Computed values

When Sr on Ga's site in wurtzite GaN (space group P63mc) (charge -1) is calculated with r2SCAN, the average partial charge from Bader analysis of 3 nitrogen atoms 2.3 Å away from the defect center is -1.67 e, the q_Bader(N) for one atom 2.4 Å from the defect center is -1.68 e, the q_Bader(N) for one atom 3.1 Å from the defect center is -1.62 e, the average partial charge from Bader analysis of 3 gallium atoms 3.2 Å away from the defect center is 1.60 e and the average partial charge from Bader analysis of 7 gallium atoms 3.3 Å away from the defect center is 1.60 e.
When an N atom (in C4H13N2Si; bonded to 2 C and Si) of the adsorbed product of the step O-H* + SiH(NMe2)3 → O-SiH(NMe2)2* + HNMe2 on HfO2(-111) (monoclinic, hydroxylated, 2.3 terminal OH + 2.3 bridging OH + 2.3 H2O per nm²) (at a coverage of 0.76/nm²) is calculated with r2SCAN on r2SCAN+rVV10 geometries (remark: the product may have lower forms), the ground-state Bader charge of N is -1.56 e, the atoms-in-molecules (AIM) charge on N with the core vacancy present and its charge counted is -1.33 e and the change in adsorbate Bader electron population from the ground state to the core-hole state (overestimates electron transfer) is 0.13.
We ran r2SCAN on r2SCAN+rVV10 geometries on a surface N atom (bonded to 3 Al, and to Mo of the adsorbate; level with the adsorbate-free surface's top heavy atom) beside reacted MoF6 (split into F4Mo (on Al and N) and 2 × F (on Al)) on clean (10-10) surface of AlN (at a coverage of 1.08/nm²) (remark: other products may be lower) and found that its ground-state Bader charge of N is -1.85 e.